{"formula": "rhombohedral Zn₃ScInSe₆", "sg": "R3", "xc": "SevenNet-0 (machine-learned potential)", "remark": "without LO-TO splitting", "top optical phonon [cm-1]": 222}
{"formula": "trigonal Cd₅HgSSe₅", "sg": "P3m1", "xc": "Stillinger-Weber (force field)", "remark": "without LO-TO splitting", "top optical phonon [cm-1]": 340}